## Y4ZnIn3 [P4/mmm]
r2SCAN meta-GGA results
Drude plasma frequency: 3.11 eV
root mean square (RMS) electron velocity on the Fermi surface: 4.52 ×10⁵ m/s
interconnect figure of merit ρλ: 27.8 ×10⁻¹⁶ Ω m²
ωp,min: 2.56 eV
maximum plasma frequency: 3.35 eV
ρλ along the most favorable axis: 25.5 ×10⁻¹⁶ Ω m²

## Ga5CoY [P4/mmm]
r2SCAN meta-GGA results
Drude plasma frequency: 4.79 eV
root mean square (RMS) electron velocity on the Fermi surface: 7.57 ×10⁵ m/s
interconnect figure of merit ρλ: 16.7 ×10⁻¹⁶ Ω m²
ωp,min: 3.65 eV
maximum plasma frequency: 5.27 eV
ρλ along the most favorable axis: 14.0 ×10⁻¹⁶ Ω m²

## Mg2ZrRh3 [P-3m1]
r2SCAN meta-GGA results
Drude plasma frequency: 4.53 eV
root mean square (RMS) electron velocity on the Fermi surface: 6.81 ×10⁵ m/s
interconnect figure of merit ρλ: 17.2 ×10⁻¹⁶ Ω m²
ωp,min: 4.26 eV
maximum plasma frequency: 4.66 eV
ρλ along the most favorable axis: 16.4 ×10⁻¹⁶ Ω m²

## trigonal Bi2Ge2Te5
r2SCAN+rVV10 results
Drude plasma frequency: 0.67 eV
root mean square (RMS) electron velocity on the Fermi surface: 3.10 ×10⁵ m/s
interconnect figure of merit ρλ: 363 ×10⁻¹⁶ Ω m²
ωp,min: 0.54 eV
maximum plasma frequency: 0.73 eV
ρλ along the most favorable axis: 318 ×10⁻¹⁶ Ω m²

## AlRuZr [Cmcm]
r2SCAN meta-GGA results
Drude plasma frequency: 4.73 eV
root mean square (RMS) electron velocity on the Fermi surface: 5.27 ×10⁵ m/s
interconnect figure of merit ρλ: 12.5 ×10⁻¹⁶ Ω m²
ωp,min: 3.82 eV
maximum plasma frequency: 5.78 eV
ρλ along the most favorable axis: 9.48 ×10⁻¹⁶ Ω m²

## Pd2BaSi [R-3m]
r2SCAN meta-GGA results
Drude plasma frequency: 5.82 eV
root mean square (RMS) electron velocity on the Fermi surface: 7.58 ×10⁵ m/s
interconnect figure of merit ρλ: 11.9 ×10⁻¹⁶ Ω m²
ωp,min: 1.79 eV
maximum plasma frequency: 7.01 eV
ρλ along the most favorable axis: 8.29 ×10⁻¹⁶ Ω m²

## Nb2Sc3C4 [C2/m]
r2SCAN meta-GGA results
Drude plasma frequency: 2.51 eV
root mean square (RMS) electron velocity on the Fermi surface: 3.01 ×10⁵ m/s
interconnect figure of merit ρλ: 25.3 ×10⁻¹⁶ Ω m²
ωp,min: 1.98 eV
maximum plasma frequency: 2.97 eV
ρλ along the most favorable axis: 19.8 ×10⁻¹⁶ Ω m²

## MnW4 [I4/m]
r2SCAN meta-GGA results
Drude plasma frequency: 3.74 eV
root mean square (RMS) electron velocity on the Fermi surface: 3.02 ×10⁵ m/s
interconnect figure of merit ρλ: 12.8 ×10⁻¹⁶ Ω m²
ωp,min: 3.66 eV
maximum plasma frequency: 3.91 eV
ρλ along the most favorable axis: 10.8 ×10⁻¹⁶ Ω m²

## ScLa3P5 [P63/mcm]
r2SCAN meta-GGA results
Drude plasma frequency: 4.00 eV
root mean square (RMS) electron velocity on the Fermi surface: 7.00 ×10⁵ m/s
interconnect figure of merit ρλ: 23.1 ×10⁻¹⁶ Ω m²
ωp,min: 2.43 eV
maximum plasma frequency: 6.01 eV
ρλ along the most favorable axis: 11.1 ×10⁻¹⁶ Ω m²

## SnAlY2 [Amm2]
r2SCAN meta-GGA results
Drude plasma frequency: 3.17 eV
root mean square (RMS) electron velocity on the Fermi surface: 3.95 ×10⁵ m/s
interconnect figure of merit ρλ: 20.5 ×10⁻¹⁶ Ω m²
ωp,min: 1.67 eV
maximum plasma frequency: 4.44 eV
ρλ along the most favorable axis: 10.5 ×10⁻¹⁶ Ω m²

## HfCrGe [Pnma]
r2SCAN meta-GGA results
Drude plasma frequency: 2.81 eV
root mean square (RMS) electron velocity on the Fermi surface: 2.99 ×10⁵ m/s
interconnect figure of merit ρλ: 20.4 ×10⁻¹⁶ Ω m²
ωp,min: 1.42 eV
maximum plasma frequency: 4.43 eV
ρλ along the most favorable axis: 8.74 ×10⁻¹⁶ Ω m²

## Ga2Cu2ZrY [P-6m2]
r2SCAN meta-GGA results
Drude plasma frequency: 3.31 eV
root mean square (RMS) electron velocity on the Fermi surface: 4.61 ×10⁵ m/s
interconnect figure of merit ρλ: 23.3 ×10⁻¹⁶ Ω m²
ωp,min: 2.70 eV
maximum plasma frequency: 3.57 eV
ρλ along the most favorable axis: 23.1 ×10⁻¹⁶ Ω m²

## InPdBa [P213]
r2SCAN meta-GGA results
Drude plasma frequency: 2.86 eV
root mean square (RMS) electron velocity on the Fermi surface: 4.34 ×10⁵ m/s
interconnect figure of merit ρλ: 28.3 ×10⁻¹⁶ Ω m²

## In4Sr3 [Immm]
r2SCAN meta-GGA results
Drude plasma frequency: 3.88 eV
root mean square (RMS) electron velocity on the Fermi surface: 6.67 ×10⁵ m/s
interconnect figure of merit ρλ: 23.1 ×10⁻¹⁶ Ω m²
ωp,min: 1.87 eV
maximum plasma frequency: 5.82 eV
ρλ along the most favorable axis: 11.1 ×10⁻¹⁶ Ω m²

## Zn3Y2Si [Pmm2]
r2SCAN meta-GGA results
Drude plasma frequency: 4.26 eV
root mean square (RMS) electron velocity on the Fermi surface: 5.09 ×10⁵ m/s
interconnect figure of merit ρλ: 14.8 ×10⁻¹⁶ Ω m²
ωp,min: 3.65 eV
maximum plasma frequency: 4.77 eV
ρλ along the most favorable axis: 11.3 ×10⁻¹⁶ Ω m²

## ZnMg2Si2 [P-1]
r2SCAN meta-GGA results
Drude plasma frequency: 3.24 eV
root mean square (RMS) electron velocity on the Fermi surface: 6.41 ×10⁵ m/s
interconnect figure of merit ρλ: 32.6 ×10⁻¹⁶ Ω m²
ωp,min: 2.55 eV
maximum plasma frequency: 3.96 eV
ρλ along the most favorable axis: 24.1 ×10⁻¹⁶ Ω m²

## TiZr4Mg2 [Cmmm]
r2SCAN meta-GGA results
Drude plasma frequency: 2.70 eV
root mean square (RMS) electron velocity on the Fermi surface: 2.74 ×10⁵ m/s
interconnect figure of merit ρλ: 21.0 ×10⁻¹⁶ Ω m²
ωp,min: 2.02 eV
maximum plasma frequency: 3.00 eV
ρλ along the most favorable axis: 16.7 ×10⁻¹⁶ Ω m²

## zinc germanium diarsenide [P-4m2]
r2SCAN meta-GGA results
Drude plasma frequency: 0.61 eV
root mean square (RMS) electron velocity on the Fermi surface: 3.63 ×10⁵ m/s
interconnect figure of merit ρλ: 535 ×10⁻¹⁶ Ω m²
ωp,min: 0.57 eV
maximum plasma frequency: 0.63 eV
ρλ along the most favorable axis: 529 ×10⁻¹⁶ Ω m²

## RhMg2Sc [Cmcm]
r2SCAN meta-GGA results
Drude plasma frequency: 4.12 eV
root mean square (RMS) electron velocity on the Fermi surface: 4.79 ×10⁵ m/s
interconnect figure of merit ρλ: 14.7 ×10⁻¹⁶ Ω m²
ωp,min: 3.86 eV
maximum plasma frequency: 4.26 eV
ρλ along the most favorable axis: 13.6 ×10⁻¹⁶ Ω m²

## OsSc3C4 [C2/m]
r2SCAN meta-GGA results
Drude plasma frequency: 2.91 eV
root mean square (RMS) electron velocity on the Fermi surface: 4.29 ×10⁵ m/s
interconnect figure of merit ρλ: 26.8 ×10⁻¹⁶ Ω m²
ωp,min: 1.85 eV
maximum plasma frequency: 4.18 eV
ρλ along the most favorable axis: 13.4 ×10⁻¹⁶ Ω m²

## PtCo3Zr2 [R-3m]
r2SCAN meta-GGA results
Drude plasma frequency: 2.99 eV
root mean square (RMS) electron velocity on the Fermi surface: 2.51 ×10⁵ m/s
interconnect figure of merit ρλ: 15.6 ×10⁻¹⁶ Ω m²
ωp,min: 2.97 eV
maximum plasma frequency: 3.01 eV
ρλ along the most favorable axis: 14.4 ×10⁻¹⁶ Ω m²

## ZnCu6Ti [C2/m]
r2SCAN meta-GGA results
Drude plasma frequency: 3.98 eV
root mean square (RMS) electron velocity on the Fermi surface: 4.64 ×10⁵ m/s
interconnect figure of merit ρλ: 15.6 ×10⁻¹⁶ Ω m²
ωp,min: 2.86 eV
maximum plasma frequency: 4.93 eV
ρλ along the most favorable axis: 9.77 ×10⁻¹⁶ Ω m²

## Ga3Pd2RuMg3 [P-62m]
r2SCAN meta-GGA results
Drude plasma frequency: 4.07 eV
root mean square (RMS) electron velocity on the Fermi surface: 5.87 ×10⁵ m/s
interconnect figure of merit ρλ: 18.1 ×10⁻¹⁶ Ω m²
ωp,min: 4.04 eV
maximum plasma frequency: 4.11 eV
ρλ along the most favorable axis: 17.3 ×10⁻¹⁶ Ω m²

## PaHg2Cl5 [I4/mmm]
r2SCAN+rVV10 results
Drude plasma frequency: 2.47 eV
root mean square (RMS) electron velocity on the Fermi surface: 2.50 ×10⁵ m/s
interconnect figure of merit ρλ: 79.3 ×10⁻¹⁶ Ω m²
ωp,min: 0.14 eV
maximum plasma frequency: 4.28 eV
ρλ along the most favorable axis: 27.8 ×10⁻¹⁶ Ω m²